formula & case & functional & remark & thermochemical threshold E$_{th}$(0 K) [eV] \\
\hline
gas-phase ion-pair dissociation e⁻ + RuOCl$_3$ → RuOCl$_2$⁺ + Cl⁻ + e⁻ & - & B2GP-PLYP-D3(BJ)//ωB97X-D3(BJ) & not checked against measurements; spin-contaminated & 8.76 \\
gas-phase reaction e + SiO → Si⁺ + O + 2e & - & PBE0-D3(BJ)//ωB97X-D3(BJ) & not checked against measurements & 16.02 \\
the gas-phase dissociative ionization e⁻ + InCl(OtBu) → InCl + OtBu⁺ (rearranged) + 2 e⁻ & - & B2GP-PLYP-D3(BJ)//ωB97X-D3(BJ) & not checked against measurements & 7.01 \\
gas-phase dissociative electron attachment e⁻ + AlMeI → AlMe + I⁻ & - & CCSD(T)//ωB97X-D3(BJ) & not checked against measurements & -0.88 \\
F-loss channel forming SF$_4$Br⁻ in DEA to gaseous SF$_5$Br & - & PBE0-D3(BJ)//ωB97X-D3(BJ) & not checked against measurements & -0.60 \\
the gas-phase ion-pair formation e⁻ + ZrClBr3 → ZrBr3⁺ + Cl⁻ + e⁻ & - & CCSD(T)//ωB97X-D3(BJ) & not checked against measurements & 9.04 \\
the gas-phase dissociative ionization e⁻ + CF3O → COF2⁺ + F + 2 e⁻ & parent molecule: trifluoromethoxy radical & PBE0-D3(BJ)//ωB97X-D3(BJ) & not checked against measurements & 13.84 \\
I-loss channel forming SiBrI⁻ in DEA to gaseous SiBrI$_2$ & - & CCSD(T)//ωB97X-D3(BJ) & not checked against measurements & -0.22 \\
gas-phase dissociative electron attachment e⁻ + InMeEt → InEt⁻ + CH3 & - & PBE0-D3(BJ)//ωB97X-D3(BJ) & not checked against measurements & 0.89 \\
gas-phase ion-pair formation e⁻ + AlH2Et → AlHEt⁺ + H⁻ + e⁻ & - & CCSD(T)//ωB97X-D3(BJ) & not checked against measurements & 9.40 \\
the gas-phase ion-pair formation e⁻ + Ga(iPr)2 → Ga(iPr)⁺ + iPr⁻ + e⁻ & - & B2GP-PLYP-D3(BJ)//ωB97X-D3(BJ) & not checked against measurements & 8.44 \\
gas-phase ion-pair dissociation e⁻ + HfBr$_4$ → HfBr$_3$⁺ + Br⁻ + e⁻ & - & r2SCAN-D4//ωB97X-D3(BJ) & not checked against measurements & 8.81 \\